First-principles data

Within r²SCAN, La3NiAg in C2/m is found to have a plasma frequency of 2.21 eV, an RMS Fermi velocity of 2.24 ×10⁵ m/s, a product of electrical resistivity ρ and carrier mean free path λ of 24.4 ×10⁻¹⁶ Ω m², a minimum plasma energy ħω_p of 1.94 eV, a largest principal plasma frequency of 2.61 eV and an electrical resistivity times electron mean free path (ρ·λ) for transport along the best axis of 18.1 ×10⁻¹⁶ Ω m².